Formula & Symmetry & Case & Method & Remark & Result & lab value \\
\hline
In6P2As3Sb & P3m1 & - & PET-MAD-S 1.6 (machine-learned potential) & without LO-TO splitting & highest optical phonon frequency at Γ 315 1/cm & - \\
HgMg3O4 & Imm2, No. 44 & - & r²SCAN & - & volume per atom 12.5 Å^3/atom & - \\
Al3CuRu2 & Cmmm, No. 65 & - & GGA-PBEsol & - & E_f -0.59 eV atom⁻¹ & - \\
Sn2Ge2STeSe2 & Pm, No. 6 & - & rVV10 & - & hole effective mass (harmonic mean over directions) 0.511 m0; G_Hill 13.48 GPa; Hill Young's modulus EH 34.72 GPa; maximum zone-centre vibrational frequency of the computational cell 232.6 1/cm; E_mix (ref. Sn2Ge2SSe3 and Sn2Ge2STe3, both Pm) 0.365 meV per atom; Poisson's ratio (Hill) 0.288 & - \\
GaAlSb2S6 & R3m & - & r2SCAN+D3(BJ) & - & theoretical density 4.148 g/cc; mean NN distance 2.524 angstrom; lattice constant a 3.683 angstrom; cell length c 54.46 angstrom; average of the 6 shortest interatomic distances from the Ga site 2.531 angstrom & - \\
ZnMg3O4 & R-3m, No. 166 & - & rSCAN & - & E_f -2.69 eV atom⁻¹ & - \\
BaMg2Sb2O8 & R-3 & - & GGA-PBEsol & without LO-TO splitting & highest optical phonon frequency at Γ 768 1/cm & - \\
rhombohedral BiFeO3 & R3c & +2% biaxial strain in the (10-10) plane, other dimensions held & LDA & - & highest spin moment of any atom 3.865 μ_B & unstrained BiFeO3 (R3c): ordered moment = 3.75 μB (for Fe) \\
InScS2 & R3m, No. 160 & -3.6% equibiaxial strain in (0001) & GGA-PBEsol & - & volume per atom 20.3 Å^3/atom & - \\
Pb2Mg2SSe3 & P3m1, No. 156 & same cell size and shape as Mg2Hg2SSe3 & HSE & without LO-TO splitting & highest optical phonon frequency at Γ 412 1/cm & - \\
La4Lu & R-3m & at 2 GPa & r²SCAN & - & calculated energy gap 0.00 eV & - \\
TiWO4 & Imm2, No. 44 & - & r²SCAN & without LO-TO splitting & highest optical phonon frequency at Γ 834 1/cm & - \\
NiMo2 & I4/mcm, No. 140 & same cell size and shape as Ta2Ni & r²SCAN & - & softest optical mode frequency at q = 0 (negative if unstable) 88.01 1/cm & - \\
Ru2WNbTa2 & Cmmm, No. 65 & at a pressure of 20 GPa & r²SCAN & without LO-TO splitting & highest optical phonon frequency at Γ 272 1/cm & - \\
Al4NbTi & Amm2, No. 38 & - & HSE12 & - & calculated energy gap 0.00 eV & - \\
Ru2YGeSi & I4mm, No. 107 & under biaxial strain of +3% in the (001) plane, other dimensions fixed & optB86b-vdW & - & E_strain 32.11 meV per atom; average in-plane stress (tensile positive) 9.537 GPa & - \\